{"compound": "CdZn5O6", "space_group": "Pm", "system": "Mn substituting for Zn (site 4 of 5), 1 in 10", "method": "r²SCAN", "a-axis length [angstrom]": 5.672, "lattice parameter b [angstrom]": 3.275, "c-axis lattice parameter [angstrom]": 8.115, "mean dopant–neighbour distance over the 4 closest atoms [angstrom]": 2.017, "relative change in mean atomic volume [%]": 0.867}
{"compound": "ZrNb4Mn5", "space_group": "P4/mmm", "system": "(1 1 0) surface plane, t_film = 6.5 Å", "method": "HSE06", "magnetic moment per atom [μB per atom]": 0.82}
{"compound": "MgZn3STe3", "space_group": "Amm2", "method": "PBEsol+D3", "ΔH_f [eV per atom]": -0.42}
{"compound": "B2NP", "space_group": "R3m", "system": "V_B⁰ (site 1 of 4), 32-atom simulation cell", "method": "PBEsol", "near-Fermi-level density of states (DOS, window half-width ≈ 0.4 eV) [states/eV per atom]": 0.115}
{"compound": "Hf4CuZn", "space_group": "P4/mcc", "system": "(1 0 1) surface plane, t_film = 3.9 Å", "method": "r²SCAN", "computed E_g [eV]": 0.00}
{"compound": "Hf3S2SeTe3", "system": "neutral Se-on-Te antisite in a sheet, 36-atom cell", "method": "HSE06", "remark": "doubtful", "ionization potential [eV]": 5.25}
{"compound": "RuIrO4", "space_group": "I41md", "system": "V_Ru⁰, 24-atom simulation cell", "method": "OFR2", "near-Fermi-level density of states (DOS, window half-width ≈ 0.4 eV) [states/eV per atom]": 0.549}
{"compound": "InGa4N2As3", "space_group": "R3m", "system": "(11-20) surface, 7.4 Å film", "method": "r²SCAN", "average nearest-neighbor distance ⟨d_NN⟩ [angstrom]": 2.170, "slab thickness between the outermost nuclei [angstrom]": 7.625, "min. internuclear distance [angstrom]": 1.844}
{"compound": "lutetium tungstate", "space_group": "C2/c", "method": "HSE06", "median optical transition energy [eV]": 9.665}
{"compound": "Ni6Pd2Sn3Sb", "space_group": "Pmm2", "method": "PBEsol", "mean atomic volume [Å³ per atom]": 15.8}
{"compound": "rhombohedral bismuth telluride", "system": "Na_Bi, on 1 of 14 sublattice sites", "method": "LDA", "remark": "doubtful: it includes the strain energy of another functional's geometry", "substitution energy E_sub [eV]": -0.21}
{"compound": "Ga4N2PAs", "space_group": "Cm", "system": "N_P⁰, 32-atom simulation cell", "method": "r²SCAN", "near-Fermi-level density of states (DOS, window half-width ≈ 0.4 eV) [states/eV per atom]": 0.072}
{"compound": "Zr5ScSn2", "space_group": "I4/mmm", "method": "r²SCAN", "polycrystalline shear wave velocity [km/s]": 2.537, "elastic Debye temperature θ_D [K]": 300.1}
{"compound": "Sr2RhGa6", "system": "(10-10) thin film, ~10 Å thick, indexed on the ordered crystal's axes, outermost Ga replaced by Sn", "method": "EV93", "near-Fermi-level density of states (DOS, window half-width ≈ 0.2 eV) [states/eV per atom]": 0.403}
{"compound": "Ir7Co", "space_group": "Fm-3m", "system": "Mn_Co, on 1 of 4 sublattice sites", "method": "PBEsol+DMFT", "largest long-lived d-shell local moment in the paramagnetic state [Bohr magnetons]": 2.452, "largest instantaneous d-shell magnetic moment [Bohr magnetons]": 3.040}
{"compound": "stannite Ag2CdSnSe4", "system": "Bi_Se, on 1 of 20 sublattice sites", "method": "r2SCAN+rVV10", "remark": "doubtful: it includes the strain energy of another functional's geometry", "substitution energy E_sub [eV]": 1.59}
{"compound": "Ni2AgCuIn8", "space_group": "P422", "method": "HISS", "near-Fermi-level density of states (DOS, window half-width ≈ 0.4 eV) [states/eV per atom]": 0.347}
{"compound": "TaNb2C3", "space_group": "P4/nmm", "system": "(1 0 0) surface plane, t_film = 9.4 Å", "method": "HISS+SOC", "work function φ [eV]": 3.89}
{"compound": "Hf3N", "space_group": "R-3c", "method": "LDA", "near-Fermi-level density of states (DOS, window half-width ≈ 0.4 eV) [states/eV per atom]": 0.677}
{"compound": "chalcopyrite silver indium telluride", "system": "Au_Ag, on 1 of 8 sublattice sites", "method": "PBEsol", "substitution energy E_sub [eV]": 0.21}
{"compound": "In4Al3P6As", "space_group": "R3m", "system": "V_In⁰ (site 2 of 4), 42-atom simulation cell", "method": "PBEsol", "remark": "doubtful", "total spin magnetic moment of the cell [Bohr magnetons]": 0.218, "maximum site-projected spin moment [Bohr magnetons]": 0.035}
{"compound": "Ra2MnF6", "space_group": "P-3m1", "method": "PBEsol+SOC", "maximum site-projected spin moment [Bohr magnetons]": 4.523, "maximum absolute m_orb over all atomic sites [Bohr magnetons]": 0.000}
{"compound": "CsNaZnS2", "space_group": "C2/c", "system": "(1 0 0) surface plane, t_film = 10.0 Å", "method": "LDA", "ionization potential [eV]": 4.84}
{"compound": "tristrontium silicate", "space_group": "P4/ncc", "method": "BLYP", "computed largest energy gap near the Fermi level [eV]": 4.139, "computed E_gap (HOMO-LUMO) [eV]": 4.139}